Computed values

| compound | case | theory | remark | result |
|---|---|---|---|---|
| elementary step SiHCl3(ads) → SiHCl2(ads) + Cl(ads) on PF3-precovered (2.9 nm⁻²) δ-Ni2Si(100) with Ni termination, indexed in the b < a < c setting | periodic surface cell of 1.05 square nanometres | optB88-vdW//rev-vdW-DF2 | not checked against measurements; the layer rearranges into a higher form than its reference, and a lower one may exist; an adsorbed state may be short-lived; it may split as it lands | surface reaction energy ΔE, each adsorbate in its own cell -0.59 eV |
| α-cristobalite SiO2(101) surface with 4.9 single silanol groups/nm² | reaction Zn-O-H* + SiCl4 → Zn-O-SiCl3* + HCl (next cycle's ligand exchange; following O-H* + ZnMe2 → O-ZnMe* + CH4 and then O-ZnMe* + H2O → O-Zn(OH)* + CH4; the grafted Zn is bonded to one O and one OH of the surface), computational cell spanning 1.63 nm^2 | RPBE//r²SCAN+rVV10 | not checked against measurements; other bonds change too | final-state energy with the by-product desorbed, referenced to the isolated reactants -0.15 eV; ΔE_rxn from separated reactants to products still adsorbed on the surface -0.17 eV; energy change on desorption of the product molecule (adsorbed → gas) 0.01 eV |
| process Al(Me-amd)(CH3)2_ad → Al(Me-amd)(CH3)_ad + CH3_ad on the Al/Ru-terminated RuAl(110) slab | Me-amd: N,N'-dimethylacetamidinate | r²SCAN+rVV10//rev-vdW-DF2 | this method puts whole depositions too far uphill; the slab's lower magnetic state isn't used | surface reaction energy ΔE, each adsorbate in its own cell -0.24 eV |
| a-GeS2 | reaction S-S + HBr → S-Br + H-S of one molecule with one S-S bond, representative site, S–S bond 2.06 Å, attacked S bound to 1 S and 1 Ge, leaving S bound to 1 S and 1 Ge at 102° to the bond | r²SCAN+rVV10 | this method missed its lab check on reaction energies; a learned potential made the glass | ΔE_rxn (vs. free molecule + empty glass, negative = favourable) 0.29 eV |
| surface decomposition of CH3CH2CH2* to CH3CHCH2* + H* on the Al termination of Ni2Al3(10-11) | - | r²SCAN+rVV10//rev-vdW-DF2 | not checked against measurements | surface reaction energy ΔE, each adsorbate in its own cell -0.17 eV |
| dissociation of adsorbed SiH4 into adsorbed SiH3 and adsorbed H on the Si-terminated (011) surface of PtSi (b < a < c setting) precovered with 6.3 Cl per nm² | periodic surface cell of 1.58 square nanometres | RPBE//rev-vdW-DF2 | not checked against measurements; the surface itself rearranges | surface reaction energy ΔE, each adsorbate in its own cell 0.35 eV |
| CH3-terminated Si(111) (one CH3 per top-layer Si) | etch step (*Si)3Si(CH3) + HF(g) + H2O(g) → (*Si)2SiF(CH3) + *SiH + H2O(g) (HF breaking the Si-Si back bond, with H2O as the proton's relay), lateral cell size: 1.15 nm² | rev-vdW-DF2//r²SCAN+rVV10 | not checked against measurements | reaction energy ΔE at the most favourable site found (isolated reactants to isolated products) 0.05 eV |
| silicon-rich amorphous SiN:H containing 13 at.% hydrogen (modeled as Si52N56H16) | reaction Si-H + HCl → Si-Cl + H2 of one molecule with one Si-H bond, typical Si–H bond (1.49 Å), Si coordinated by 1 H + 1 N + 2 Si, leaving H bonded to 1 Si | rev-vdW-DF2 on r²SCAN+rVV10 geometries | the same calculation in r2SCAN+rVV10 missed its lab check on reaction energies; the glass is a bond-switching model | reaction energy ΔE (from the isolated molecule and bare glass, byproduct released as gas, negative if favorable) -0.21 eV |
| the reaction CH3CH2OH* → CH2CH2OH* + H* on Mo(110) precovered with 1.7 PhEt per nm² | 1.75 nm² cell, PhEt: ethylbenzene | r²SCAN+rVV10//rev-vdW-DF2 | not checked against measurements; the search may have missed a lower arrangement of the layer | surface reaction energy ΔE, each adsorbate in its own cell -0.60 eV |
| transfer of the cyclic CH2CH2CHCHCH2CHCHCH ligand from adsorbed Pt(cyclo[CH2CH2CHCHCH2CHCHCH])(CH3)2 to the Pt(111) surface, giving Pt(CH3)2* and cyclo[CH2CH2CHCHCH2CHCHCH]* | - | rev-vdW-DF2 | this method puts whole depositions too far uphill; an adsorbate's ring lies on the surface, and has nearly left its metal | surface reaction energy ΔE, each adsorbate in its own cell -0.36 eV |
| W(110) clean surface | reaction SiH2* → SiH* + H* (further dissociation; following SiH4 → SiH3* + H* and then SiH3* → SiH2* + H*; the grafted Si is bonded to four W of the surface), 1.13 nm² simulation cell | r²SCAN+rVV10 | not checked against measurements | ΔE_rxn -0.44 eV |
| splitting of surface-bound HCOOH into surface-bound HCOO and H on the rhodium (211) surface already carrying 1.7 ethylcyclopentadienyl ligands per square nanometer | periodic surface cell of 1.78 square nanometres | rev-vdW-DF2 | not checked against measurements | surface reaction energy ΔE, each adsorbate in its own cell -0.91 eV |